Simulation summary

We ran LDA on YScAl₂N₄ (No. 10) (-1% equibiaxial strain in (001)) and found that its distance from nitrogen to the furthest atom in its first coordination sphere is 2.273 Å and its strain perpendicular to the (001) plane is 0.439 %.

We ran r2SCAN on ordered Ge₀.₅Si₂.₅N₄ (No. 6) (-1% equibiaxial strain in (001)) and found that its distance from nitrogen to the furthest atom in its first coordination sphere is 1.824 Å and its strain perpendicular to the (001) plane is 0.687 %.

We ran r2SCAN on YInN2 (P21/m) (-1.5% biaxial strain in the (010) plane) and found that its distance from nitrogen to the furthest atom in its first coordination sphere is 2.444 Å and its strain perpendicular to the (010) plane is 1.149 %.

We ran PBE on ordered K₀.₇₅Na₀.₂₅CuMoN₂ (No. 119) (remark: doubtful) and found that its distance from nitrogen to the furthest atom in its first coordination sphere is 2.180 Å.

When Y₂Sc₄AlN₇ (No. 44) is calculated with PBE, the distance from nitrogen to the furthest atom in its first coordination sphere is 2.389 Å.

When ordered Hf₀.₄Zr₀.₂Ti₀.₄N (No. 8) (+2.4% equibiaxial strain in (010)) is calculated with PBE, the distance from nitrogen to the furthest atom in its first coordination sphere is 2.347 Å and the strain perpendicular to the (010) plane is -1.075 %.

When Hf2ZrNbN4 (Cmmm) (-4.5% uniaxial strain along [001]) is calculated with r2SCAN, the distance from nitrogen to the furthest atom in its first coordination sphere is 2.269 Å and the average lateral strain is 1.327 %.

When YSc4InN6 (Cm) (-1% biaxial strain in the (100) plane) is calculated with r2SCAN, the distance from nitrogen to the furthest atom in its first coordination sphere is 2.438 Å and the strain perpendicular to the (100) plane is 0.717 %.